Simulation summary

compound & symmetry & system & functional & remark & result \\
\hline
orthorhombic MgNi2As(010) surface & Cmcm, No. 63 & 9.6-Å-thick slab & DFT (PBEsol) & - & work function φ 3.75 eV \\
cubic CrFeSi & F-43m, No. 216 & - & SevenNet-0 (machine-learned potential) & - & heat of formation -0.11 eV atom⁻¹ \\
rhombohedral NiCu2Al2 & R3m, No. 160 & substitutional In on the Al site (In_Al) (next to 6 Al and 6 Cu), substituted fraction x = 1/14 & r²SCAN+rVV10 & - & ΔE_sub 1.18 eV \\
L12 FePd3 & - & - & r2SCAN meta-GGA & - & atomic volume 14.4 A^3/atom \\
SnSbTe3 & P21/m & sheet, 2 layers & HSE06 hybrid DFT & - & calculated electronic band gap 0.00 eV \\
cubic Ba2ScBiO6 & Fm-3m, No. 225 & substitutional Sn on the Bi site (Sn_Bi), substituted fraction x = 1/4 & HSE06 hybrid DFT & doubtful & net spin magnetization integrated over the cell 1 μB \\
trigonal SrBeSbH & P3m1, No. 156 & - & HSE06 hybrid DFT & - & calculated largest Eg near the Fermi energy 1.962 eV; calculated HOMO-LUMO energy gap ΔEHL 1.962 eV \\
trigonal IrAgCu2Al4 & P3m1, No. 156 & neutral Ag monovacancy (V_Ag), 32-atom host supercell, chemical potentials taken from the elemental phases & MACE-MPA-0 (machine-learned potential) & - & ΔEf 0.11 eV \\